{"formula": "CaSiN2", "sg": "P212121", "case": "V_{N} center", "xc": "the study of a defect (r2SCAN, against HSE06's band edges)", "defect formation energy at mid-gap under the most favorable growth conditions [eV]": 2.07}
{"formula": "LiBeN", "sg": "R3m", "case": "V_{Li} center", "xc": "the study of a defect (r2SCAN, against HSE06's band edges)", "defect formation energy at mid-gap under the most favorable growth conditions [eV]": 1.06}